* AlTiRh₂ (space group I4/mmm), (213)-oriented surface: r2SCAN meta-GGA workfunction 4.2 eV
* Ni₉As₈ (space group Fm3̄m), (310)-oriented surface, treated as non-magnetic: r2SCAN+rVV10 workfunction 4.8 eV
* Ag₂Sm₅Sb (space group I4/mcm), (114)-oriented surface: r2SCAN+rVV10 workfunction 3.2 eV
* Pd₄Y₃ (space group R3̄), (43̄1̄1)-oriented surface: r2SCAN meta-GGA workfunction 3.4 eV
* NiZrEr (space group Pnma), (001)-oriented surface, treated as non-magnetic: r2SCAN+rVV10 workfunction 3.0 eV
* ZrHf₂CaN₄ (space group P2₁/m), (210)-oriented surface: r2SCAN meta-GGA workfunction 1.8 eV
* ZnNiAs (space group Pnma), (100)-oriented surface, treated as non-magnetic: r2SCAN meta-GGA workfunction 4.3 eV
* TlZr₄C₂ (space group P6₃/mmc), (101̄1)-oriented surface: r2SCAN meta-GGA workfunction 3.5 eV
* Nb₃Na₂O₆ (space group P6₃/mcm), (0001)-oriented surface: r2SCAN meta-GGA workfunction 1.3 eV
* Al₂C (space group P6₃/mmc), (101̄0)-oriented surface: r2SCAN meta-GGA workfunction 3.3 eV
* TcTa₃S₆ (space group P6₃22), (0001)-oriented surface: r2SCAN meta-GGA workfunction 3.8 eV
* Mg2Cu (space group Fddd), (100) surface: r2SCAN meta-GGA workfunction 3.8 eV
* Ni₄Y₃ (space group Cmcm), (011)-oriented surface: r2SCAN meta-GGA workfunction 3.0 eV
* Cu₅Pt₈Li₂ (space group P2/m), (001)-oriented surface: r2SCAN meta-GGA workfunction 5.7 eV
* Mo₅N₆ (space group P6₃/mcm), (112̄3)-oriented surface: r2SCAN meta-GGA workfunction 4.1 eV
* Zr₁₄KS₁₂ (space group Cmmm), (001)-oriented surface: r2SCAN meta-GGA workfunction 1.0 eV
* Al₃Li (space group I4/mmm), (112)-oriented surface: r2SCAN meta-GGA workfunction 3.9 eV
* Zr3Ta2Ga3C (space group P63/mcm), (11-22) surface: GGA-PBEsol workfunction 3.9 eV
* inverse Heusler AlNiMn₂, (110)-oriented surface: r2SCAN meta-GGA workfunction 4.6 eV
* ReW₃Zr₂ (space group R3̄m), (213̄1)-oriented surface: r2SCAN meta-GGA workfunction 3.8 eV
* Ga₂Hf (space group I4₁/amd), (116)-oriented surface: r2SCAN meta-GGA workfunction 4.3 eV
* Fe₂Cr (space group P3̄m1), (101̄2)-oriented surface: r2SCAN meta-GGA workfunction 4.3 eV
* Cu₃Se₂ (space group Imma), (211)-oriented surface: r2SCAN meta-GGA workfunction 5.3 eV
* IrRh₃ (space group P6₃/mmc), (101̄0)-oriented surface: r2SCAN meta-GGA workfunction 5.1 eV